Calculated properties

compound, system, theory, remark, result
aqueous species Zn(NH₃)(H₂O)₅²⁺, "octahedrally coordinated, singlet spin state", ωB97M-V/SMD//B3LYP-D4 with no outer waters, -, HOMO energy level (E_HOMO) -11.401 eV; lowest virtual orbital energy εL (possibly a diffuse state) 0.382 eV; solvation free energy (continuum model) -889.4 kJ mol⁻¹; electric dipole moment μ (centre-of-mass origin) 4.31 D
amorphous Si₃₆F₈O₆₈ representing fluorosilicate glass (SiOF) with 7 at.% F, one N2 molecule, transition-state theory on r²SCAN+rVV10, not checked against measurements; the glass is a bond-switching model; uncertain by an order of magnitude or more; a real film may be far more permeable, common logarithm of the infinite-dilution permeability in mol m⁻¹ s⁻¹ Pa⁻¹ at T = 25 °C (median of 5 supercells) -24.4; common logarithm of the infinite-dilution permeability in mol m⁻¹ s⁻¹ Pa⁻¹ at T = 200 °C (median of 5 supercells) -20.8; common logarithm of the infinite-dilution permeability in mol m⁻¹ s⁻¹ Pa⁻¹ at T = 400 °C (median of 5 supercells) -19.0; common logarithm of the infinite-dilution permeability in mol m⁻¹ s⁻¹ Pa⁻¹ at T = 900 °C (median of 5 supercells) -17.0
vapor-phase conversion of SiF₄ and BH₃ into SiHF₃ and BH₂F by exchange of ligands, -, PW6B95-D3(BJ)//ωB97X-D3(BJ), not checked against measurements, enthalpy of the singlet transition state relative to the separated reactants at 298 K 47.0 kJ mol⁻¹
w-GaN:In with In at 33.3% of cation sites, "(0001) layer biaxially strained by -2%, one Ga₃₂In₁₆N₄₈ quasirandom cell, no configurational averaging", LDA, not checked against measurements, a 3.203 angstrom; c-axis length 5.377 angstrom
β-Si₃N₄ (0001) facet functionalized with NH₂ at 6.0/nm² and NH at 6.0/nm², "N atom (in F4H2MoN; bonded to 2 H and Mo) of the adsorbed product of the step N-MoF5* + NH3 → N-MoF4(NH2)* + HF (earlier: MoF6 binds at N-H and loses F as HF), coverage = 0.67/nm2", r²SCAN ΔSCF on r²SCAN+rVV10 geometries, "its lab check passed, but had no case like this; the product may have lower forms", "N 1s CLS in the initial-state approximation, relative to the substrate peak 1.22 eV"
zircon-type hafnium silicate, "oxygen monovacancy (V_O), total magnetic moment 1 μB for q = -1 and 0 μB for q = -2", r²SCAN, "one charge is never the lowest (negative U); the spin is unsure; a lower electronic state was found; such barriers missed their lab check, and real ones can be far lower", "classical thermal barrier for electron capture from the 1D configuration-coordinate model, starting charge state -1 0.05 eV; Marcus barrier for electron capture in charge state -1 0.05 eV"
methyl-functionalized amorphous SiO₂ (model of SiOCH) with 2.8 Si-CH₃/nm² and 1.4 OH/nm², "reaction tBuCOOH → C5H10O2(CH3)* (in which the surface's Si-C bond parts, with what it took from the surface in brackets; tBuCOOH = pivalic acid), 1.45 nm² of surface per supercell", rev-vdW-DF2//r²SCAN+rVV10, not checked against measurements; one patch of a glass that a learned potential made; the slab may have a lower form, reaction energy from the separated reactants to the adsorbed products -0.68 eV
H interstitial near the amorphous Al₂O₃/amorphous InGa₃Zn₂O₈ interface, "3.0 Å from interface 2 in a-InGa₃Zn₂O₈, bonded to 1 O for q = +1 and to 1 Ga + 1 In for q = -1", TASK, one site in one model; one charge is only metastable; the glass itself may hold the carrier; not converged with the cell's size; its depth differs with its charge; the same calculation in HSE06 missed its lab check, (+1/-1) charge transition level above the VBM of amorphous InGa₃Zn₂O₈ 2.94 eV